Simulation summary

| Crystal | Symmetry | System | Functional | Result | measured |
|---|---|---|---|---|---|
| A15 Ta3Ge | - | - | r²SCAN | ρ 14.95 g cm⁻³; average nearest-neighbor distance 2.652 Å; lattice constant a 5.152 Å; mean nearest-neighbour (NN) distance of tantalum for a coordination number of 14 2.994 Å | Ta3Ge (Fe3P type, I-4): density = 14.83 g/cm³ (X-ray density, X-ray powder diffraction) |
| trigonal Ba2PtCuBiSb | #156 | superlattice, 2/2 stacking | r²SCAN | ρ 7.836 g cm⁻³; average nearest-neighbor distance 2.973 Å; lattice constant a 4.633 Å; length of lattice vector c 19.70 Å; mean nearest-neighbour (NN) distance of antimony for a coordination number of 3 2.675 Å; mean nearest-neighbour (NN) distance of bismuth for a coordination number of 3 2.678 Å | - |
| monoclinic ordered BaMo0.5W0.5O4 | #13 | superlattice, 2/2 stacking | HSE06 | ρ 5.585 g cm⁻³; average nearest-neighbor distance 1.936 Å; lattice constant a 5.641 Å; b 12.76 Å; length of lattice vector c 5.640 Å; angle between the a and c axes of the conventional cell 90.01 ° | - |
| SrPtSnSiGe | P4mm | 1 + 1 superlattice | r²SCAN | ρ 7.706 g cm⁻³; average nearest-neighbor distance 2.680 Å; lattice constant a 4.532 Å; length of lattice vector c 10.53 Å; mean nearest-neighbour (NN) distance of tin for a coordination number of 4 2.787 Å; mean nearest-neighbour (NN) distance of silicon for a coordination number of 4 2.560 Å | - |
| tetragonal NiPt2Zn | #123 | - | r²SCAN | ρ 15.73 g cm⁻³; average nearest-neighbor distance 2.639 Å; lattice constant a 3.921 Å; length of lattice vector c 3.532 Å; mean nearest-neighbour (NN) distance of platinum for a coordination number of 12 2.683 Å | - |
| rhombohedral NbTaCo3Ag | #160 | - | r²SCAN | ρ 11.33 g cm⁻³; average nearest-neighbor distance 2.525 Å; lattice constant a 4.857 Å; length of lattice vector c 12.02 Å; mean nearest-neighbour (NN) distance of silver for a coordination number of 6 2.445 Å | - |
| tetragonal ordered Ba0.5Sr0.5ZnSi | #99 | - | r²SCAN | ρ 4.657 g cm⁻³; average nearest-neighbor distance 2.831 Å; lattice constant a 4.421 Å; length of lattice vector c 7.513 Å; mean nearest-neighbour (NN) distance of zinc for a coordination number of 4 2.632 Å | - |
| GdZr2Pd2 | I4/mmm | - | PBEsol | ρ 8.257 g cm⁻³; average nearest-neighbor distance 2.789 Å; lattice constant a 4.596 Å; length of lattice vector c 10.52 Å; mean nearest-neighbour (NN) distance of gadolinium for a coordination number of 18 3.547 Å | - |
| trigonal ScInAl2Sb4 | #156 | superlattice, 2/2 stacking | r²SCAN | ρ 5.005 g cm⁻³; average nearest-neighbor distance 2.707 Å; lattice constant a 4.302 Å; length of lattice vector c 29.01 Å; mean nearest-neighbour (NN) distance of scandium for a coordination number of 6 3.034 Å; mean nearest-neighbour (NN) distance of indium for a coordination number of 6 3.084 Å | - |
| tetragonal VCrPt2 | #123 | superlattice, 4/4 stacking | PBEsol | ρ 15.15 g cm⁻³; average nearest-neighbor distance 2.653 Å; lattice constant a 2.653 Å; length of lattice vector c 30.72 Å; mean nearest-neighbour (NN) distance of vanadium for a coordination number of 12 2.688 Å; mean nearest-neighbour (NN) distance of chromium for a coordination number of 12 2.659 Å | - |
| orthorhombic TaTiNb4Mo6 | #65 | superlattice, 2/2 stacking | r²SCAN | ρ 9.844 g cm⁻³; average nearest-neighbor distance 2.771 Å; lattice constant a 4.541 Å; b 13.62 Å; length of lattice vector c 12.83 Å; mean nearest-neighbour (NN) distance of titanium for a coordination number of 8 2.780 Å | - |
| tetragonal ordered Cd0.5Hg0.5Se | #129 | superlattice, 4/4 stacking | r²SCAN | ρ 8.332 g cm⁻³; average nearest-neighbor distance 2.839 Å; lattice constant a 4.020 Å; length of lattice vector c 23.23 Å; mean nearest-neighbour (NN) distance of cadmium for a coordination number of 6 2.845 Å; mean nearest-neighbour (NN) distance of mercury for a coordination number of 6 2.882 Å | - |